{"compound": "trigonal Mg₆Pt₂Ag(10-10) slab", "space_group": "P-3m1", "system": "11.9 Å thin film", "method": "r2SCAN+SOC", "remark": "doubtful: it includes the strain energy of another functional's geometry", "E_surf [J/m^2]": 1.15}
{"compound": "Cd3SSeTe", "space_group": "Imm2", "system": "(100) surface, 4.4 Å film", "method": "r2SCAN meta-GGA", "E_surf [J/m^2]": 0.29}
{"compound": "rhombohedral SrMgPd₂(11-20) slab", "space_group": "R-3m", "system": "6.8 Å thin film", "method": "HSE06 hybrid DFT", "remark": "doubtful: it includes the strain energy of another functional's geometry", "E_surf [J/m^2]": 0.86}
{"compound": "orthorhombic LaNi₂Zn₅(010) slab", "space_group": "Immm", "system": "3.6 Å thin film", "method": "PET-OMat-S (machine-learned potential)", "E_surf [J/m^2]": 1.07}
{"compound": "cubic Mn₃Pt(111) slab", "space_group": "Pm-3m", "system": "6.2 Å thin film", "method": "CHGNet 0.3.0 (machine-learned potential)", "E_surf [J/m^2]": 1.27}
{"compound": "Ti3Cu4Al2", "space_group": "P-3m1", "system": "(11-20) surface, 4.2 Å film", "method": "r2SCAN meta-GGA", "E_surf [J/m^2]": 1.83}
{"compound": "Al2O3", "space_group": "P21/c", "system": "(001) surface, 10.1 Å film", "method": "r2SCAN meta-GGA", "E_surf [J/m^2]": 1.44, "lab value": "Al2O3 (phase not stated): mean surface energy 0.905 J/m² (polycrystal)"}
{"compound": "tetragonal TaMoN(101) slab", "space_group": "P4/nmm", "system": "11.4 Å thin film", "method": "PET-MAD-S 1.6 (machine-learned potential)", "E_surf [J/m^2]": 3.37}
{"compound": "orthorhombic ZrPtGa₂(001) slab", "space_group": "Pnma", "system": "19.7 Å thin film", "method": "vdW-DF3-opt2", "remark": "doubtful: it includes the strain energy of another functional's geometry", "E_surf [J/m^2]": 1.99}
{"compound": "tetragonal Y₃Pd₂(100) slab", "space_group": "P4/mbm", "system": "11.5 Å thin film", "method": "HSE06 hybrid DFT", "remark": "doubtful: it includes the strain energy of another functional's geometry", "E_surf [J/m^2]": 1.18}
{"compound": "tetragonal La₅Cu₄Zn(101) slab", "space_group": "P4/mmm", "system": "10.6 Å thin film", "method": "r2SCAN meta-GGA", "E_surf [J/m^2]": 1.07}
{"compound": "orthorhombic ordered In₀.₂Ga₀.₂Al₀.₆Sb(010) slab", "space_group": "Imm2", "system": "4.4 Å thin film", "method": "mBEEF", "remark": "doubtful: it includes the strain energy of another functional's geometry", "E_surf [J/m^2]": 0.48}
{"compound": "tetragonal Ba₂CoN₂(001) slab", "space_group": "I4/mmm", "system": "12.7 Å thin film", "method": "DFT-LDA", "E_surf [J/m^2]": 0.55}
{"compound": "triclinic InSb₂Se(010) slab", "space_group": "P-1", "system": "13.9 Å thin film", "method": "PET-OMat-S (machine-learned potential)", "E_surf [J/m^2]": 0.02}
{"compound": "tetragonal AgIn₂Sn₂(110) slab", "space_group": "I4mm", "system": "11.5 Å thin film", "method": "HSE06 hybrid DFT", "remark": "doubtful: it includes the strain energy of another functional's geometry", "E_surf [J/m^2]": 0.37}
{"compound": "orthorhombic La₂Au₄Ag₃(001) slab", "space_group": "Fmmm", "system": "7.2 Å thin film", "method": "MACE-MPA-0 (machine-learned potential)", "E_surf [J/m^2]": 0.70}
{"compound": "rhombohedral La₆Al₇(10-11) slab", "space_group": "R-3m", "system": "5.0 Å thin film", "method": "DFT (PBEsol)", "E_surf [J/m^2]": 1.07}
{"compound": "monoclinic K₂IrCl₂Br₄(001) slab", "space_group": "C2/m", "system": "17.5 Å thin film", "method": "HSE06 hybrid DFT", "remark": "doubtful: it includes the strain energy of another functional's geometry", "E_surf [J/m^2]": 0.06}
{"compound": "monoclinic Pd₅Ag₂(001) slab", "space_group": "C2/c", "system": "7.1 Å thin film", "method": "PET-OMat-S (machine-learned potential)", "E_surf [J/m^2]": 1.41}
{"compound": "monoclinic TiGeN₂O(010) slab", "space_group": "Cc", "system": "6.0 Å thin film", "method": "r2SCAN meta-GGA", "E_surf [J/m^2]": 1.48}
{"compound": "rhombohedral ZrTi₆Ge₄(0001) slab", "space_group": "R-3m", "system": "7.0 Å thin film", "method": "r2SCAN+SOC", "remark": "doubtful: it includes the strain energy of another functional's geometry", "E_surf [J/m^2]": 1.85}
{"compound": "hexagonal Ta₃Se₄(11-20) slab", "space_group": "P6₃/m", "system": "10.0 Å thin film", "method": "r2SCAN meta-GGA", "E_surf [J/m^2]": 1.44}
{"compound": "CsAuF6", "space_group": "R-3m", "system": "(11-20) surface, 4.0 Å film", "method": "TM", "remark": "doubtful: it includes the strain energy of another functional's geometry", "E_surf [J/m^2]": 0.11}
{"compound": "KBiO2", "space_group": "C2/c", "system": "(100) surface, 6.4 Å film", "method": "r2SCAN meta-GGA", "E_surf [J/m^2]": 0.49}
{"compound": "KBH4", "space_group": "P42/nmc", "system": "(100) surface, 7.0 Å film", "method": "PBEsol+D3(BJ)", "remark": "doubtful: it includes the strain energy of another functional's geometry", "E_surf [J/m^2]": 0.38}
{"compound": "tetragonal NaBaAgSnSe₄(100) slab", "space_group": "I-4", "system": "7.4 Å thin film", "method": "r2SCAN+SOC", "E_surf [J/m^2]": 0.27}
{"compound": "monoclinic NbPt₂Pd₆(001) slab", "space_group": "C2/m", "system": "11.8 Å thin film", "method": "DFT (PBEsol)", "E_surf [J/m^2]": 1.82}
{"compound": "Fe5Al2", "space_group": "R-3m", "system": "(0001) surface, 11.6 Å film", "method": "HSEsol", "remark": "doubtful: it includes the strain energy of another functional's geometry", "E_surf [J/m^2]": 2.45}
{"compound": "trigonal Ru₃Co₂Ni(11-20) slab", "space_group": "P3m1", "system": "3.9 Å thin film", "method": "MACE-MPA-0 (machine-learned potential)", "E_surf [J/m^2]": 2.62}
{"compound": "hexagonal yttrium fluoroselenide (YSeF)", "space_group": "P6₃/mmc", "system": "(10-10) surface, 10.5 Å thin film", "method": "vdW-DF3-opt1", "remark": "doubtful: it includes the strain energy of another functional's geometry", "E_surf [J/m^2]": 1.08}
{"compound": "orthorhombic KCNSe(010) slab", "space_group": "Pbcm", "system": "6.7 Å thin film", "method": "PET-OMAD-S (machine-learned potential)", "E_surf [J/m^2]": 0.15}
{"compound": "hexagonal La₃Pt₂NiSn₃(10-10) slab", "space_group": "P-62m", "system": "6.6 Å thin film", "method": "r2SCAN meta-GGA", "E_surf [J/m^2]": 1.15}